Calculated properties

Calculations on neutral H at an interstitial site in trigonal Ba$_{2}$Pt$_{3}$Zn$_{6}$ [P31m, #157] (33-atom cell, from the pure elements) with DFT (LDA) (remark: doubtful: it includes the strain energy of another functional's geometry) yield a formation enthalpy of -0.83 eV.
Calculations on a neutral Sn-on-Au antisite (4-fold site) in orthorhombic Ba$_{2}$Au$_{3}$Zn$_{4}$Sn [C222, #21] (30-atom cell, from the pure elements) with DFT (PBEsol) yield a formation enthalpy of 0.06 eV.
With hybrid DFT (HSE06), we obtain for a neutral Ir monovacancy (next to 10 Ir and 2 Mo) in cubic MoIr$_{7}$ [Fm-3m, #225] (32-atom cell, Ir-rich) (remark: doubtful: it includes the strain energy of another functional's geometry) a formation enthalpy of 2.93 eV.
Calculations on a neutral P interstitial in triclinic SbP [P-1, #2] (36-atom cell, Sb-rich) with SevenNet-l3i5 (machine-learned potential) (remark: doubtful: it includes the strain energy of another functional's geometry) yield a formation enthalpy of 0.24 eV.
With DFT (r2SCAN), we obtain for a neutral In-on-Ti antisite in cubic Ti$_{6}$PtIn [Pm-3, #200] (32-atom cell, from the pure elements) a formation enthalpy of 0.50 eV.
Calculations on a neutral O monovacancy (site 1 of 5) in monoclinic Ba$_{2}$OsHO$_{6}$ [Cm, #8] (30-atom cell, from the pure elements) with r²SCAN+rVV10 (remark: not the ground state) yield a formation enthalpy of 3.61 eV.
With DFT (PBEsol), we obtain for a neutral Al-on-Ga antisite (site 1 of 3) in triclinic InGa$_{3}$AlSb$_{5}$ [P1, #1] (30-atom cell, from the pure elements) a formation enthalpy of -0.02 eV.
Calculations on a neutral Mo-on-Pt antisite in Mo2RhPt [P4/mmm] (32-atom cell, from the pure elements) with hybrid DFT (HSE06) (remark: doubtful: it includes the strain energy of another functional's geometry) yield a formation enthalpy of 1.75 eV.